DFT results

[r2SCAN+rVV10] TiN(001) on HfO2(101) (tetragonal zirconia structure): interface spacing = 1.98 Å
[r2SCAN+rVV10] hafnium(0001)/strontium hafnate (001): interface spacing = 1.33 Å
[r2SCAN+rVV10] platinum(111)/niobium pentoxide (100): interface spacing = 2.04 Å
[r2SCAN+rVV10] Pt(111) on Ga2O3(0001) (corundum structure): interface spacing = 2.15 Å
[r2SCAN+rVV10] bismuth(0001)/lead tungstate (001): interface spacing = 2.65 Å
[r2SCAN+rVV10] silver(111)/zirconium carbide (110): interface spacing = 2.31 Å
[r2SCAN+rVV10] cobalt(0001)/magnesium oxide (110): interface spacing = 2.16 Å
[r2SCAN+rVV10] osmium(0001)/calcium fluoride (111): interface spacing = 2.24 Å